| Formula | Symmetry | Case | Method | Remark | Result |
|---|---|---|---|---|---|
| Ba2Pt3Zn6 | P31m | - | PBEsol | - | average DOS within approximately ±0.4 eV of the Fermi level 0.387 states/eV per atom |
| Zr₄BN₃ | Pm-3m | neutral N vacancy (V_N), 32-atom cell | r2SCAN | - | average DOS within approximately ±0.4 eV of the Fermi level 0.289 states/eV per atom |
| TaV2Ni | Ama2 | - | r2SCAN | - | average DOS within approximately ±0.4 eV of the Fermi level 1.214 states/eV per atom; mixing enthalpy with respect to Pm-3n Ta₃Ni and Pm-3n V₃Ni 32.43 meV/atom |
| Ba₂Ir₃AgSn₄ | C222 | Sn-site Bi (Bi_Sn) (site 1 of 3), 1 in 12 | optB86b-vdW | - | average DOS within approximately ±0.4 eV of the Fermi level 0.676 states/eV per atom |
| Zr₂PdNi₃In₂ | P-4m2 | - | r2SCAN+rVV10 | - | average DOS within approximately ±0.4 eV of the Fermi level 0.668 states/eV per atom |
| Ca2Ru2O7 | I41/amd | Zn substituting for Ru, 1 in 8 | HSE06 | doubtful: the cell isn't fully relaxed | average DOS within approximately ±0.4 eV of the Fermi level 0.144 states/eV per atom |
| Y₄Ni₂InSn₄ | P-1 | neutral interstitial In (Inᵢ), 33-atom cell | PBEsol | - | average DOS within approximately ±0.4 eV of the Fermi level 0.510 states/eV per atom |
| La2Ru2GeSi | P4mm | neutral Ru vacancy, 24-atom cell | optB88-vdW | - | average DOS within approximately ±0.4 eV of the Fermi level 0.736 states/eV per atom |
| UAs | Pm-3m | As-site Pb (Pb_As), 1 in 16 | LDA | - | average DOS within approximately ±0.4 eV of the Fermi level 2.576 states/eV per atom; electron spin polarization in an energy window around EF 64.33 %; total spin magnetic moment of the cell 37.02 μB; largest local magnetic moment (spin contribution) 1.979 μB |
| IrCo₆Ni₅ | Cmmm | neutral Ni vacancy (V_Ni) (site 3 of 3), 36-atom cell | r2SCAN | - | average DOS within approximately ±0.4 eV of the Fermi level 0.864 states/eV per atom; electron spin polarization in an energy window around EF -65.00 %; total spin magnetic moment of the cell 47.34 μB; largest local magnetic moment (spin contribution) 2.059 μB |
| Zr2TiVN4 | R3m | Fe substituting for V, 1 in 4 | r2SCAN | doubtful: the cells may be in different spin or electronic states, so their differences needn't come from the stated change | average DOS within approximately ±0.4 eV of the Fermi level 0.394 states/eV per atom |
| Ti₂VCN₂ | I4/mmm | - | BLYP | - | average DOS within approximately ±0.4 eV of the Fermi level 0.447 states/eV per atom |
| RuIr | I4₁/amd | Ir-site Pt (Pt_Ir), 1 in 16 | r2SCAN | - | average DOS within approximately ±0.4 eV of the Fermi level 0.943 states/eV per atom |
| hexagonal PdTe | - | Pd-site Ir (Ir_Pd), 1 in 16 | PBEsol | - | average DOS within approximately ±0.4 eV of the Fermi level 0.511 states/eV per atom |
| Sr2Pt3AuAs4 | P-4m2 | - | optB88-vdW | - | average DOS within approximately ±0.4 eV of the Fermi level 0.398 states/eV per atom |
| CaMgAg₅ | I-4m2 | Mg-site Au (Au_Mg), 1 in 4 | r2SCAN-L | - | average DOS within approximately ±0.4 eV of the Fermi level 0.354 states/eV per atom |
| Pt5Al | Cmmm | Au substituting for Pt (site 1 of 3), 1 in 30 | EV93 | - | average DOS within approximately ±0.4 eV of the Fermi level 0.709 states/eV per atom |
| Mg₅Pd₆Sn | P2/m | Pd-site Au (Au_Pd) (next to 7 Mg, 6 Pd and 1 Sn), 1 in 12 | HISS | - | average DOS within approximately ±0.4 eV of the Fermi level 0.289 states/eV per atom |
| Ge₃C₄ | Cm | Ge-site Si (Si_Ge) (site 4 of 6), 1 in 18 | HSE06 | - | average DOS within approximately ±0.4 eV of the Fermi level 0.125 states/eV per atom |
| Hf₇TiC₈ | R-3m | Hf-site W (W_Hf) (site 2 of 4), 1 in 21 | r2SCAN+SOC | - | average DOS within approximately ±0.4 eV of the Fermi level 0.160 states/eV per atom |
| Fe₃Ni₂Pt₄ | Imm2 | - | PBEsol | - | average DOS within approximately ±0.4 eV of the Fermi level 0.929 states/eV per atom; electron spin polarization in an energy window around EF -31.49 %; largest local magnetic moment (spin contribution) 2.876 μB; mixing enthalpy with respect to I4/mmm Fe₅Pt₄ and I4/mmm Ni₅Pt₄ -60.84 meV/atom |
| HfNb₄MoN₆ | R3 | N-site C (C_N) (site 1 of 2), 16.7% C | LDA | - | average DOS within approximately ±0.4 eV of the Fermi level 0.299 states/eV per atom |
| Co₂NiCuAl₄ | Amm2 | neutral N interstitial (Nᵢ), 32-atom cell | HSE06 | - | average DOS within approximately ±0.4 eV of the Fermi level 0.297 states/eV per atom |
| Co8Ga7Ni | I4/mmm | close pair | r2SCAN | - | average DOS within approximately ±0.4 eV of the Fermi level 0.607 states/eV per atom; electron spin polarization in an energy window around EF -11.07 %; total spin magnetic moment of the cell 11.89 μB; largest local magnetic moment (spin contribution) 1.141 μB |